Calculated properties

At the DFT-r2SCAN level, an O atom (bonded to 1 In, 2 Ga and 1 Zn at 1.85 to 2.22 Å) in amorphous In-Ga-Zn oxide (In:Ga:Zn = 2:3:1) (defect-free, quenched sample 7) (remark: such values missed their lab check; a learned potential made the glass) shows a ¹⁷O QCC (C_Q) of 2.45 MHz and an asymmetry parameter of the nuclear quadrupole interaction of 0.79.